Computed values

Formula; Case; Functional; Remark; Quadrupole coupling C_Q of ¹⁷O [MHz]
a-InGaZnO4 model prepared by cooling at 270 K/ps; "O atom (bonded to 2 Ga and 2 Zn; 3.38 Å from the defect) at an O vacancy (charge +2; the missing O was bonded to 1 In, 1 Ga and 1 Zn; nearest metals Zn at 1.7 Å, In at 2.1 Å, Ga at 2.9 Å, Zn at 3.2 Å and Zn at 3.5 Å)"; LAK on r2SCAN geometries; "such values missed their lab check; a learned potential made the glass; includes a lasting rearrangement of the glass"; -3.44